DFT results

Pa₂NiC₂ (I4/mmm) was studied in r2SCAN meta-GGA, where its DOS at EF equals 0.46 per eV per atom. TaNbGaC (P6̄m2) was studied in r2SCAN meta-GGA, where its DOS at EF equals 0.40 per eV per atom.